## K3AlAs2 (P-1)
r2SCAN+rVV10 results
average Bader volume per K atom: 24.1 Å³
average Bader volume per Al atom: 10.2 Å³
average Bader volume per As atom: 51.4 Å³

## tetragonal Ru2Zn2Ge (P4/mbm)
r²SCAN results
imaginary dielectric function ε2 (interband only) at 0.5 eV: 46
imaginary dielectric function ε2 (interband only) at 0.75 eV: 24
imaginary dielectric function ε2 (interband only) at 1 eV: 15
imaginary dielectric function ε2 (interband only) at 1.25 eV: 12
imaginary dielectric function ε2 (interband only) at 1.5 eV: 18
imaginary dielectric function ε2 (interband only) at 2 eV: 15

## monoclinic NbNi2Pt6 (C2/m)
r²SCAN results
electronic density of states N(EF) with SO coupling: 0.76 per eV per atom
cohesive energy with SOC: 5.49 eV/atom

## monoclinic LaSnF7 (P21/c)
HSE results
theoretical smallest direct band-gap energy Eg,dir: 7.83 eV
theoretical band gap in the presence of spin-orbit coupling: 7.83 eV
theoretical min. direct gap (incl. SOC): 7.83 eV